{"formula": "SrMn4S5", "sg": "R-3m", "xc": "HSE06", "theoretical VBM–CBM gap [eV]": 2.49}